LAK gives W8Pt (space group I4/mmm) (at 12 GPa) a calculated E_g of 0.00 eV.

r²SCAN+D3(BJ) predicts that TiPtTe4 (space group P2/m) (under 6 GPa pressure) has a first-shell Ti bond distance (max.) of 2.735 angstrom and a ΔV/V_0 of -10.56 %.

PET-OMat-S (machine-learned potential) predicts that Fe6Al2PN (space group C2/m) has a Hill-averaged shear modulus G_H of 54.78 GPa, a Young's modulus (Voigt–Reuss–Hill average) of 145.8 GPa, a Poisson's ratio (Hill) of 0.331, an isotropic aggregate V_P of 5.924 km s⁻¹, a speed of sound (shear waves, polycrystal) of 2.981 km s⁻¹ and a θ_D from the mean sound velocity of 438.5 K.

r2SCAN gives ordered In0.6Al0.4As (space group C2/m) (fixed In3Al2P5 cell) a mean distance to the closest neighbouring atom of 2.603 angstrom and an average As-site bond length (6 nearest neighbors) of 2.668 angstrom.

PBEsol predicts that Fe3CoPdNi (space group P4mm) has a volume per atom of 11.8 A^3/atom.

PBEsol predicts that AgRhSi2 (space group P21/m) has a lowest zone-center optical phonon frequency (negative if imaginary) of 74.59 cm^-1.

HSE06 gives LaYbH2O4 (space group Pm) (under biaxial strain of -1.6% in the (100) plane) an optical absorption threshold at 10 per micron of 6.619 eV, an optical reflectivity at a wavelength of 589 nm of 8.608 %, a refractive index n (λ = 589 nm) of 1.830, an extinction coefficient at 589 nm of 0.000, a refractive index n (λ = 193 nm) of 2.248 and an extinction coefficient at 193 nm of 0.081.

PBEsol gives RbPH (space group P1) a compression modulus of 11 GPa.

PBEsol predicts that ordered ZrSe0.5S0.5 (space group Aem2) has a mean density of states in a window of roughly ±0.4 eV centred on E_F of 0.606 states/eV per atom and a relative energy E_rel (reference: Imma ordering) of -9.330 meV per atom.

r2SCAN gives Ba3Mn2O7 (space group Imm2) a largest local magnetic moment (spin contribution) of 2.796 Bohr magnetons.

r2SCAN predicts that VAu3 (space group Pm-3m) (fixed VPt3 cell) (remark: doubtful) has a Hill-averaged shear modulus G_H of 46.71 GPa, a Young's modulus (Voigt–Reuss–Hill average) of 133.2 GPa, a C11 of 329.1 GPa, a C12 of 286.2 GPa, a C44 of 78.12 GPa and a Poisson's ratio (Hill) of 0.426.

GFN1-xTB (tight binding) predicts that bct Sn (space group I4/mmm) has a C11 of 125.7 GPa, a C12 of 173.1 GPa, a C13 of 158.7 GPa, a C33 of 270.8 GPa and a C44 of 123.4 GPa.

PET-OMat-S (machine-learned potential) gives Ag4InGa5 (space group Cm) a Hill-averaged shear modulus G_H of 9.14 GPa, a Young's modulus (Voigt–Reuss–Hill average) of 26.04 GPa, a Poisson's ratio (Hill) of 0.424, an isotropic aggregate V_P of 3.067 km s⁻¹, a speed of sound (shear waves, polycrystal) of 1.114 km s⁻¹ and a θ_D from the mean sound velocity of 138.4 K.

r2SCAN predicts that Ba2Bi2O5 (space group P21/c) (ε_[010] = +0.75%, uniaxial) has a hole effective mass m_h* harmonically averaged over directions of 1.474 m_0, a strain energy per atom of 0.218 meV per atom and a uniaxial stress σ (positive in tension) of 0.556 GPa.

PBEsol+DMFT predicts that HfZr2CoNi2Al3 (space group Amm2) (-2% biaxial strain in the (001) plane) has a calculated E_g of 0.00 eV.

r2SCAN gives CaCd3Se2Te2 (space group P3m1) a ΔH_f of -0.87 eV per atom.

PET-OMat-S (machine-learned potential) predicts that Cd3HgZn3S7 (space group R3m) has a Hill-averaged shear modulus G_H of 22.12 GPa, a Young's modulus (Voigt–Reuss–Hill average) of 58.80 GPa, a C11 of 88.60 GPa, a C12 of 39.59 GPa, a C13 of 38.03 GPa and a C33 of 108.6 GPa.

r2SCAN predicts that Cu3S2Se (space group P-4m2) has a volume per atom of 18.1 A^3/atom.

PET-MAD-S 1.6 (machine-learned potential) predicts that CuBSeS (space group P-4) has a volume per atom of 15.5 A^3/atom.

MACE-MPA-0 (machine-learned potential) predicts that Y2BiC2 (space group I4/mmm) (remark: without LO-TO splitting) has an ω_max(Γ) of 508 cm^-1.

PBEsol predicts that ordered CdS0.6Te0.4 (space group Imm2) (under biaxial strain of +1.5% in the (010) plane) has a volume per atom of 28.6 A^3/atom.

HSE06 gives CuGaTi2O6 (space group R3) (under biaxial strain of -2.4% in the (10-10) plane) a calculated E_g of 1.97 eV.

r2SCAN gives LuNi3Si2 (space group P6/mmm) a volume per atom of 13.4 A^3/atom.

r2SCAN predicts that InAu2Sb (space group P4/mmm) has a compression modulus of 83 GPa.